Computed values

Calculations on the (110) surface of NiAu2Zn (P4mm) (6.0 Å film) with hybrid DFT (HSE06) (remark: doubtful) yield an electron work function of 4.87 eV.
With HSEsol, we obtain for WMoSi₂(110) (#99) (6.7 Å film) an electron work function of 4.57 eV.
With HSE06+D3(BJ), we obtain for a sheet of VTe4 (P4/nbm) (2 layers) an electron work function of 5.16 eV.
Calculations on the (110) surface of Ta4Rh5In (P4/mmm) (4.1 Å film) with hybrid DFT (HSE06) yield an electron work function of 4.26 eV.